First-principles data

compound & space group & functional & E − E(R3m) [meV per atom] \\
\hline
6H-SiC & P63mc & PET-OMat-S (machine-learned potential) & 0.58 \\